Computed values

monoclinic Os<sub>3</sub>RuTe<sub>4</sub>Se<sub>4</sub> in C2/m, no. 12 was studied in r2SCAN meta-GGA, where its mean distance from Os to its 6 nearest neighbours equals 2.568 Å and its mean distance from Ru to its 6 nearest neighbours equals 2.562 Å.